PBEsol predicts that CdHgSeTe (space group Cm, no. 8) has a formation energy per atom of -0.30 eV/atom.
HSE06 predicts that a neutral Ru vacancy in RuPd7 (space group Fm-3m) (32-atom cell) has a mean density of states in a window of roughly ±0.4 eV centred on EF of 1.121 states/eV per atom.
HISS predicts that CsTeSe3(001) (space group P2_1/c, no. 14) (6.5 Å film) has a calculated band-gap energy of 1.20 eV.
r2SCAN predicts that Pd2SnSe3(0001) (space group P-3m1, no. 164) (5.0 Å film) has a work function φ of 4.28 eV.
r2SCAN predicts that MnFe4PdNi4 (space group P4mm, no. 99) (remark: doubtful: it includes the strain energy of another functional's geometry) has a formation energy per atom of -0.09 eV/atom.
r²SCAN+rVV10 predicts that Nb3Mo3CoAl (space group R3) has a mean density of states in a window of roughly ±0.4 eV centred on EF of 0.819 states/eV per atom, a spin polarisation in the vicinity of the Fermi level of 9.95 % and a maximum local spin moment of 1.696 μB.
r2SCAN gives a substitutional C impurity at the As site (C_As) in Ba2MgAs2 (space group Ibam, no. 72) (1 in 12) a calculated width of the largest electronic gap close to EF of 0.675 eV and a calculated electronic gap between occupied and empty levels of 0.675 eV.
PET-MAD-S 1.6 (machine-learned potential) gives SrCaIr3Rh (space group R3m, no. 160) a vt (polycrystal) of 2.101 km/s and a θD from elastic constants of 266.1 K.
r2SCAN gives La4Y2PSb5 (space group P-1, no. 2) an average nearest-neighbor distance around Y (CN = 6) of 3.133 angstrom.
HSEsol predicts that BaLaS2F(100) (space group P4/nmm, no. 129) (8.3 Å film) has a calculated band-gap energy of 2.32 eV.
HSE06 predicts that B2 OsAl(110) (10.6 Å film) has a calculated band-gap energy of 0.00 eV. In experiments on bulk OsAl (Pm-3m), the band gap is 0 eV (a metal, no gap).
r²SCAN+D3(BJ) predicts that a 2D sheet of WMoSSe3 (space group Pm, no. 6) (2 layers) (remark: doubtful) has a VBM depth below vacuum of 5.57 eV.
GAM predicts that Fr2NaAsBr6(110) (space group Fm-3m, no. 225) (15.6 Å film) has a calculated min. direct gap of 2.544 eV.
AM05 gives the (10-10) surface of ZrNi3Zn2 (space group P-3m1) (7.2 Å film) a mean density of states in a window of roughly ±0.2 eV centred on EF of 0.589 states/eV per atom.
GAM predicts that W2CoRuCu3Ni (space group C2/m, no. 12) has a formation energy per atom of 0.40 eV/atom.
BEEF-vdW predicts that Sr2Na4Se3S (space group Cm, no. 8) has a mean atomic volume of 27.8 A^3/atom.
AM05 predicts that In substituting for Ca in CaSc2O4 (space group Cmcm) (1 in 6) (remark: doubtful: it includes the strain energy of another functional's geometry) has an energy of substitution of 5.12 eV.
r2SCAN predicts that La8CuSn2 (space group P-1) has a mean atomic volume of 32.3 A^3/atom.
HSE06 gives Cu4Bi4Hf2O8SeS3 (space group Amm2) (remark: doubtful: it includes the strain energy of another functional's geometry) an alloy formation enthalpy from the I4/mmm parent compounds Cu2Bi2HfO4Se2 and Cu2Bi2HfO4S2 of 1.421 meV per atom.
HSE06 gives Ti2CuAl3 (space group P6_3/mmc, no. 194) (remark: doubtful: it includes the strain energy of another functional's geometry) a formation energy per atom of -0.43 eV/atom.
PBEsol predicts that a substitutional S impurity at the Cl site (S_Cl) in Rb4AuI2Cl (space group P2/m, no. 10) (1 in 4) has an energy of substitution of 3.39 eV.
HSE06 gives a substitutional Sb impurity at the Zn site (Sb_Zn) in Hg2Zn2SeTe3 (space group P-4m2, no. 115) (1 in 8) a calculated width of the largest electronic gap close to EF of 0.696 eV and a calculated electronic gap between occupied and empty levels of 0.000 eV.
TASK predicts that Sc2SbTe(11-20) (space group R-3m, no. 166) (8.2 Å film) has a mean density of states in a window of roughly ±0.2 eV centred on EF of 0.577 states/eV per atom.
MS-PBEl predicts that RuRh2(001) (space group I4/mmm, no. 139) (17.0 Å film) (remark: doubtful: it includes the strain energy of another functional's geometry) has a surface energy γ of 2.57 J m⁻².
r2SCAN gives a substitutional Ge impurity at the B site (Ge_B) in LiSrBO3 (space group P2_1/c, no. 14) (1 in 4) a net magnetic moment of the simulation cell (spin only) of 1 μB and a maximum local spin moment of 0.140 μB.
PBEsol gives La2ZnGa2 (space group C2/m, no. 12) a lowest q = 0 optical phonon frequency ν_opt (minus sign if imaginary) of 45.08 1/cm.
HSE06+D3(BJ) predicts that a substitutional Cl impurity at the Se site (Cl_Se) (site 2 of 4) in TaPt3Se8 (space group P-3m1, no. 164) (1 in 24) (remark: doubtful: it includes the strain energy of another functional's geometry) has an energy of substitution of 0.67 eV.
PBEsol+DMFT gives a (100)-oriented film of Y2Ni2Sn (about 7 Å thick (on the ordered crystal's own axes), with Ir for the outermost Ni) a largest paramagnetic-state d-shell local moment at long times of 0.085 μB, a highest instantaneous on-site magnetic moment of the d electrons of 0.994 μB and a quasiparticle mass renormalization of 1.095.
HSE06 gives a substitutional Pb impurity at the In site (Pb_In) (next to 2 As and 2 P) in In2Ga5P6As (space group P1, no. 1) (1 in 4) a calculated width of the largest electronic gap close to EF of 0.971 eV and a calculated electronic gap between occupied and empty levels of 0.000 eV.
r²SCAN+SOC gives a substitutional Nb impurity at the Zr site (Nb_Zr) (next to 4 Hf, 4 Zn and 4 Zr) in HfZr4Zn3 (space group P4/mmm, no. 123) (1 in 16) a mean density of states in a window of roughly ±0.4 eV centred on EF of 0.754 states/eV per atom.
PET-OMat-S (machine-learned potential) gives W substituting for V (14-fold site) in V2Ru3Fe3 (space group R3m) (1 in 8) an energy of substitution of 0.66 eV.
DSH predicts that Sc3GaO6 (space group R-3, no. 148) has a calculated width of the largest electronic gap close to EF of 7.834 eV and a calculated electronic gap between occupied and empty levels of 7.834 eV.